DFT results

[HISS] monoclinic ZrO2 [P2_1/c], N_i, net spin moment: 1 μB for charge +4, 0 μB for charge +3, metastable defect configuration for charge +3 (remark: one charge is never the lowest (negative U); such values missed their lab check): relaxation energy (charge +4, from the geometry of charge +3) = 1.78 eV, Huang Rhys factor (charge +4, from the geometry of charge +3) = 34, effective phonon energy (charge +4, along the +4/+3 configuration coordinate) = 50 meV, relaxation energy (charge +3, from the geometry of charge +4) = 1.98 eV, Huang Rhys factor (charge +3, from the geometry of charge +4) = 33, effective phonon energy (charge +3, along the +4/+3 configuration coordinate) = 57 meV
[HISS] w-AlN, Re_Al, spin-polarized, total moment 2 μB at charge state +2 and 1 μB at charge state +1 (remark: such values missed their lab check): relaxation energy (charge +2, from the geometry of charge +1) = 0.79 eV, Huang Rhys factor (charge +2, from the geometry of charge +1) = 20, effective phonon energy (charge +2, along the +2/+1 configuration coordinate) = 33 meV, relaxation energy (charge +1, from the geometry of charge +2) = 0.81 eV, Huang Rhys factor (charge +1, from the geometry of charge +2) = 20, effective phonon energy (charge +1, along the +2/+1 configuration coordinate) = 33 meV
[HISS] α-quartz SiO2 [P3_221], nearest-neighbor C_O–K_i pair, net spin moment: 2 μB for charge +1, 1 μB for charge 0, metastable defect configuration for charge +1 (remark: a lower electronic state was found; such values missed their lab check): relaxation energy (charge +1, from the geometry of charge 0) = 2.48 eV, relaxation energy (charge 0, from the geometry of charge +1) = 1.42 eV
[DD-r2SCAN] wurtzite GaN [P63mc], interstitial H next to interstitial N, net spin 1 μB at charge +1 and 0 μB at charge 0 (remark: such values missed their lab check): relaxation energy (charge +1, from the geometry of charge 0) = 0.99 eV, Huang Rhys factor (charge +1, from the geometry of charge 0) = 24, effective phonon energy (charge +1, along the +1/0 configuration coordinate) = 37 meV, relaxation energy (charge 0, from the geometry of charge +1) = 0.83 eV, Huang Rhys factor (charge 0, from the geometry of charge +1) = 20, effective phonon energy (charge 0, along the +1/0 configuration coordinate) = 37 meV